{"formula": "In-Ga-Zn oxide (amorphous, 2:1:1 metal atomic ratio)", "case": "O atom (bonded to 2 In, 1 Ga and 1 Zn at 1.84 to 2.25 Å), pristine structure from quench run 2", "xc": "LAK on r²SCAN geometries", "remark": "such values missed their lab check; a learned potential made the glass; the sign means little, as η is near 1", "quadrupole coupling C_Q of ¹⁷O [MHz]": -2.86}
{"formula": "gas-phase reaction Al(NEtMe)3 + H2S → Al(NEtMe)2(SH) + HNEtMe", "xc": "PBE0-D3(BJ)", "magnitude of the transition state's imaginary frequency [cm-1]": 185, "S-H distance in the transition state (breaking bond) [Å]": 1.427, "Al-N distance in the transition state (breaking bond) [Å]": 1.845, "N-H distance in the transition state (forming bond) [Å]": 1.782, "Al-S distance in the transition state (forming bond) [Å]": 2.639}
{"formula": "binding of the C2H4NO2⁻ anion to [Al(C2H5NO2)(OH)(H2O)4]²⁺ yielding [Al(C2H4NO2)2(H2O)2]⁺ + 3 H2O in water", "case": "ligand, in any protonation state: glycinate", "xc": "LC-ωPBE-D3(BJ)/SMD//B3LYP-D4 with no outer waters", "remark": "the same calculation in ωB97M-V/SMD missed its lab check; the method's mean absolute error on like measurements is 8.8 log units", "log10 of the binding constant at 25 °C": 20.3}
{"formula": "gas-phase ion-pair dissociation e⁻ + CClI3 → CClI2⁺ + I⁻ + e⁻", "xc": "B2GP-PLYP-D3(BJ)//ωB97X-D3(BJ)", "remark": "not checked against measurements", "thermochemical threshold energy at 0 K [eV]": 6.26}
{"formula": "F2 on an a-Al2O3 slab with a surface density of 7.2 F per nm²", "case": "coverage 0.90 per nm², reacted: split into 2 × F (on Al), 1 F-F bond opened", "xc": "RPBE-D3//r²SCAN+rVV10", "remark": "not checked against measurements; one small patch, and a learned potential made the glass; the surface is metastable, as it has a lower form; other products may be lower", "reactive adsorption energy from the gas (negative if exothermic) [eV]": -2.69}
{"formula": "amorphous SiO2 with 4.1 OH per nm²", "case": "reaction O-H* + SiH3(NiPr2) → O-SiH3* + HNiPr2 (SiH3(NiPr2) = (diisopropylamino)silane), 1.45 nm² cell, gas at 10 Pa", "xc": "transition-state theory on HSE06-D3(BJ)//r²SCAN+rVV10", "remark": "r2SCAN+rVV10 missed its lab check on sticking probabilities; one patch of a glass that a learned potential made; the reference surface relaxed to a lower form; the slab has a lower form", "Arrhenius activation energy of the reaction from the adsorbed state (250 °C) [eV]": 0.30, "log10 of the rate constant of the reaction from the adsorbed state in s⁻¹ (250 °C)": 9.6, "log10 of the reverse rate constant in s⁻¹ (250 °C)": 8.3, "log10 of the reaction probability per collision (250 °C)": -0.2}
{"formula": "the gas-phase reaction Si(CH3)3(OCH3) + Si(O)(OSiH3)3 → Si(CH2)(CH3)2(OCH3) + Si(OH)(OSiH3)3", "case": "second reactant: a molecular model of a non-bridging oxygen, which is an Si-O radical; surface modeled: silica", "xc": "PW6B95-D3(BJ)//ωB97X-D3(BJ)", "remark": "not checked against measurements", "activation enthalpy at 298 K (from separated reactants, doublet path) [kJ/mol]": -35.8}
{"formula": "Si(111), with one Br on each top Si atom", "case": "etch step (*Si)3SiBr + Br(g) → (*Si)2SiBr2 + *Si• (Br• breaking the Si-Si back bond), 1.15 nm² cell", "xc": "r²SCAN+rVV10", "remark": "a ligand bridges two atoms, which the equation doesn't show; its electronic state is in doubt; other bonds change too; the product isn't quite the equation's; without the halogen atom's spin-orbit coupling", "zero-point correction to the reaction energy (from the separated reactants to the product) [eV]": -0.03}
{"formula": "Al(CH2CHCH2)(CH3)2 adsorbed on Al/Ir-terminated IrAl(110)", "xc": "detailed balance with unit sticking on RPBE//rev-vdW-DF2", "remark": "the same calculation in rev-vdW-DF2 missed its lab check on binding energies; some starts fell apart, so it may be short-lived", "log10 of the desorption rate constant in s⁻¹ (200 °C)": 6.7, "log10 of the desorption rate constant in s⁻¹ (300 °C)": 9.0, "log10 of the desorption rate constant in s⁻¹ (400 °C)": 10.6}
{"formula": "bare TiN(100)", "case": "reaction [C4H10N]* + Ru(tmm)(CO)3 → [C4H10N]Ru(tmm)(CO)2* + CO (Ru(tmm)(CO)3 = tricarbonyl(trimethylenemethane)ruthenium) at a full inhibitor layer of butylamine (bound by BuNH2 → C4H10N* + ½ H2; 5.6 per nm²), 1.78 nm² cell", "xc": "rev-vdW-DF2//r²SCAN+rVV10", "remark": "not checked against measurements; from a constrained structure, not a true saddle", "transition-state energy (relative to the separated reactants) [eV]": 3.80}
{"formula": "gaseous Zn(acac)2(thf)", "case": "acac: acetylacetonato, thf: tetrahydrofuran", "xc": "PBE0-D3(BJ)", "dipole moment [D]": 1.53, "HOMO energy [eV]": -6.35, "calculated HOMO-LUMO gap [eV]": 5.34, "zero-point energy [kJ/mol]": 904.3, "standard entropy at 298 K [J/(mol K)]": 695, "harmonic wavenumber of the strongest infrared band [cm-1]": 1654}
{"formula": "Fe on W's site beside a vacancy of Se in free-standing monolayer 2H-WSe2", "xc": "dielectric-dependent range-separated hybrid r²SCAN", "most stable charge with Fermi level in mid gap [e]": 0.00, "highest stable charge [e]": 1, "lowest stable charge [e]": -2}
{"formula": "Gd-substituted m-phase Hf0.5Zr0.5O2 (P21/c) with a Gd cation fraction of 6.25% and a compensating O-vacancy fraction of 1.56%", "case": "+3% biaxial strain relative to the polar phase's (001) plane, lowest-energy orientation for this phase, one Hf15Zr15Gd2O63 SQS cell", "xc": "r²SCAN+rVV10", "mean Bader charge of Gd [e]": 2.20, "mean Bader charge of Hf [e]": 2.72, "mean Bader charge of Zr [e]": 2.68, "mean Bader charge of O [e]": -1.35}
{"formula": "LaNi2Si2", "sg": "#139", "case": "r²SCAN geometry", "xc": "LAK", "mean Fermi velocity [×10⁵ m/s]": 5.03}
{"formula": "reduced-density amorphous InGaZnO4 (ρ = 4.75 g cm⁻³)", "case": "O atom (bonded to 2 In and 1 Ga; 3.90 Å from the defect) at an O vacancy holding two H (charge +2; as one H on metal and a hydroxyl; the missing O was bonded to 1 In, 1 Ga and 1 Zn; nearest metals Ga at 1.8 Å, In at 2.1 Å, Zn at 2.6 Å, Ga at 3.1 Å and Zn at 3.8 Å)", "xc": "r2SCAN meta-GGA", "remark": "such values missed their lab check; a learned potential made the glass", "quadrupole coupling C_Q of ¹⁷O [MHz]": 5.87, "field-gradient asymmetry η": 0.12}
{"formula": "reaction Si(OH)2F-OSiH3 + CH3COOH (aq, Si-O cleavage, SiO2 cluster model)", "case": "microsolvated by 3 extra waters, 1 mol/L etchant, associative route", "xc": "ωB97M-V/SMD//B3LYP-D4", "remark": "this method missed its lab check", "electronic energy of the product complex relative to the separated reactants [kJ/mol]": -12.7}
{"formula": "amorphous SiC:H with a hydrogen content of 42 at.% (simulation cell Si40C44H60)", "case": "reaction Si-CH3 + NH3 → Si-NH2 + CH4 of one molecule with one Si-CH3 bond, at one typical 1.89 Å bond of the attacked SiC4 unit, leaving-group C attached to 3 H and 1 Si, its other bonds at 104°, 109° and 122° to this one", "xc": "transition-state theory on r²SCAN+rVV10", "remark": "not checked against measurements; the glass is a bond-switching model; no tunnelling or back reaction", "log10 of the prefactor in s⁻¹ (including the zero-point term, 25 °C)": 12.3, "log10 of the rate constant in s⁻¹ (once the molecule is beside the bond, 400 °C)": -9.2, "log10 of the rate per bond in s⁻¹ (in equilibrium with the gas at 1 bar, 400 °C)": -12.8, "log10 of the prefactor in s⁻¹ (including the zero-point term, 400 °C)": 11.4, "log10 of the rate constant in s⁻¹ (once the molecule is beside the bond, 900 °C)": -0.8, "log10 of the rate per bond in s⁻¹ (in equilibrium with the gas at 1 bar, 900 °C)": -5.0}
{"formula": "gas-phase dissociative electron attachment e⁻ + SnMeI3 → SnMeI2 + I⁻", "xc": "ωB97M-V//ωB97X-D3(BJ)", "remark": "not checked against measurements", "thermochemical threshold energy at 0 K [eV]": -0.46}
{"formula": "gas-phase dissociative electron attachment e⁻ + In(CH2tBu)Cl2 → InCl2⁻ + CH2tBu", "xc": "ωB97M-V//ωB97X-D3(BJ)", "remark": "not checked against measurements", "thermochemical threshold energy at 0 K [eV]": -0.61}
{"formula": "restructured bare (001) surface of monoclinic HfO2 following uptake of 0.9 HBr per nm²", "case": "periodic surface cell, 1.05 nm² in area", "xc": "r²SCAN+rVV10", "mean Bader charge (added Br bonded to 2 Hf) [e]": -0.68, "mean Br-Hf bond length (added Br bonded to 2 Hf) [Å]": 2.787}
{"formula": "Mo3Si", "sg": "#223", "case": "Si lattice sites left vacant at random, c = 12.0/100 per lattice site, or 48% relative to Si sites only", "xc": "DFT (PBEsol)", "density [g/cm³]": 9.16, "volume change from the perfect crystal with as many sites (uncertain by 0.5 points or more) [%]": -3.8}
{"formula": "interstitial O in amorphous In-Ga oxide (In:Ga = 1:2)", "case": "at a site where it rests at charge 0 as a peroxide ion, with O bonded to Ga at 1.95 Å, In at 2.25 Å, and O bonded to Ga at 1.97 Å, In at 2.30 Å, Fermi level at the conduction band minimum, against ½O2", "xc": "DD-PBE0", "remark": "a learned potential made the glass; not checked against measurements, and a related check on crystals missed; one site in one model", "formation energy (charge 0) [eV]": 0.96}
{"formula": "one indium atom on an unsupported 1T-ZrS2 monolayer with two sulfur vacancies, one on each side, at the closest possible distance", "xc": "HSE06+rVV10 on r²SCAN+rVV10 geometries", "remark": "the same calculation in r2SCAN+rVV10 missed its lab check; the empty opening is metastable", "binding energy (at its deepest site, against the free atom, positive if bound) [eV]": 2.31, "energy relative to the free atom (at the transition state for passing through) [eV]": -1.23, "energy relative to an adatom on the pristine sheet (at its deepest site) [eV]": 0.11, "energy relative to an adatom on the pristine sheet (at the transition state for passing through) [eV]": 1.19}
{"formula": "pair of neutral Kr and Zr atoms in vacuum", "case": "lowest-energy electronic state found", "xc": "scalar-relativistic r²SCAN", "highest occupied orbital energy (0.3 Å apart) [eV]": -3.82, "highest occupied orbital energy (0.35 Å apart) [eV]": -6.05, "highest occupied orbital energy (0.4 Å apart) [eV]": -5.69, "highest occupied orbital energy (0.45 Å apart) [eV]": -5.19, "highest occupied orbital energy (0.5 Å apart) [eV]": -3.95, "highest occupied orbital energy (0.6 Å apart) [eV]": -3.62}
{"formula": "decomposition of surface-bound CH3C(CH2)NH to surface-bound CH3C(CH2)N and hydrogen adatom on Cu(111)", "xc": "harmonic transition-state theory on RPBE//rev-vdW-DF2", "log10 of the forward rate constant in s⁻¹ (200 °C)": -4.6, "log10 of the forward rate constant in s⁻¹ (300 °C)": -1.5, "log10 of the forward rate constant in s⁻¹ (400 °C)": 0.6, "log10 of the backward rate constant in s⁻¹ (300 °C, per site at unit coverages)": 4.3}
{"formula": "amorphous Ta2O5 with 4.7 OH per nm²", "case": "butanethiol adsorbed, 1.27 nm² cell, gas at 10 Pa", "xc": "transition-state theory on ωB97M-V//r²SCAN+rVV10", "remark": "not checked against measurements; one patch of a glass that a learned potential made; the slab has a lower form", "log10 of the equilibrium fractional coverage by the intact molecule, ignoring reactions (250 °C)": -2.3}
{"formula": "slab model of the orthorhombic Pca21 ZrO2 (011) surface (free-standing, 7 cation layers)", "case": "polar along c, both faces bare", "xc": "r²SCAN+rVV10", "remark": "not checked against measurements; it may have no barrier to the lower form; only metastable", "effective coordination number in cation layer 7 (counted from the polarization's positive face)": 5.3}
{"formula": "defect complex V_O + 2 F near the heterointerface of an amorphous HfO2 film on amorphous In3GaZn2O8", "case": "distance from interface 1 into the amorphous In3GaZn2O8: 6.4 Å", "xc": "r2SCAN meta-GGA", "remark": "one site in one model; not checked against measurements", "binding energy (positive if bound) relative to 2 free F atoms (charge 0 before and after) [eV]": 8.97}
{"formula": "orthorhombic (Pca2_1) HfO2(001) ferroelectric capacitor with N-terminated WN(0001) electrodes at zero bias", "case": "8-cation-layer monodomain film, abrupt interfaces, NiAs-type WN electrodes strained to match, cubic fluorite as the polarization reference", "xc": "r²SCAN+rVV10", "remark": "not checked against measurements; the electrode is strained by up to 6.7%; an electrode reconstructed", "out-of-plane zero-field polarization of the structure in the film's middle (counted from cubic fluorite) [μC/cm²]": 84.9, "electric displacement field in the film's middle [μC/cm²]": 91.5, "out-of-plane strain in the film's middle (relative to the bulk at the same in-plane lattice) [%]": -1.5}
{"formula": "Al(111) with 0.9 Br/nm² on the terrace", "case": "etch step *AlBr + *Br → AlBr2(g) (the Al is an adatom, and takes Br from the terrace), periodic surface cell, 1.10 nm² in area", "xc": "transition-state theory on r²SCAN+rVV10", "remark": "not checked against measurements; the products lie above the transition state; the saddle may be that of another motion", "log10 of the rate constant of crossing the barrier in s⁻¹ (25 °C)": 11.7, "log10 of the rate constant of crossing the barrier in s⁻¹ (250 °C)": 12.0, "log10 of the rate constant of crossing the barrier in s⁻¹ (600 °C)": 12.2}
{"formula": "gas-phase dissociation MoCl5(NHMe2) → MoCl4(NHMe2) + Cl", "xc": "r²SCAN-D4//ωB97X-D3(BJ)", "remark": "not checked against measurements", "bond dissociation energy at 0 K [eV]": 2.05}
{"formula": "gas-phase dissociative ionization e⁻ + GaH2(NEt2) → GaH(NEt2) + H⁺ + 2 e⁻", "xc": "r²SCAN-D4//ωB97X-D3(BJ)", "remark": "not checked against measurements", "thermochemical threshold energy at 0 K [eV]": 16.95}